Computed values

## a-GeSe2, reaction Ge-Se + H2 → Ge-H + H-Se of one molecule with one Ge-Se bond, one bond chosen as representative, 2.37 Å long, coordination 4 Se at the attacked Ge and 2 Ge at the leaving Se, angle at that Se 98°
PBE0-D3(BJ) on r2SCAN+rVV10 geometries results
remark: a learned potential made the glass
calculated gap of the cell at Γ (before the molecule comes): 2.25 eV
calculated gap of the cell at Γ (with the molecule beside it, before it reacts): 2.25 eV
calculated gap of the cell at Γ (at the transition state): 2.26 eV
calculated gap of the cell at Γ (in the product): 2.27 eV

## amorphous Hf2Si2O5N2, reaction Si-O + HBr → Si-Br + H-O of one molecule with one Si-O bond, at one 1.64 Å bond picked for a low transition state, with the attacked Si bonded to 4 O, and the leaving O to 2 Si at an angle of 135° to the bond
r2SCAN+rVV10 results
remark: a learned potential made the glass
calculated gap of the cell at Γ (before the molecule comes): 3.14 eV

## amorphous La2Si2O7, reaction La-O + NH3 → La-NH2 + H-O of one molecule with one La-O bond, at one 2.64 Å bond picked as typical, with the attacked La bonded to 8 O, and the leaving O to 1 Si and 3 La at angles of 94°, 98° and 113° to the bond
PBE0-D3(BJ) on r2SCAN+rVV10 geometries results
remark: a learned potential made the glass; the attacked bond doesn't fully break; a higher saddle may lie on the way
calculated gap of the cell at Γ (at the transition state): 6.29 eV

## a-MgSiO3, reaction Si-O + HCl → Si-Cl + H-O of one molecule with one Si-O bond, one site chosen for a low-lying TS, bond length 1.57 Å, attacked Si neighbors: 4 O, leaving O neighbors: 1 Si + 1 Mg, Si–O–Mg angle: 117°
PBE0-D3(BJ) on r2SCAN+rVV10 geometries results
remark: a learned potential made the glass
calculated gap of the cell at Γ (before the molecule comes): 6.20 eV